Task: estimate the HSEsol result for the (110) surface of NbPd2 (I4/mmm) (7.1 Å film).
Answer: density of states within about 0.2 eV of the Fermi level 0.569 states/eV per atom

Task: estimate the SG4 result for Ba3Sr3Mg2 (Immm).
Answer: density of states within about 0.2 eV of the Fermi level 1.177 states/eV per atom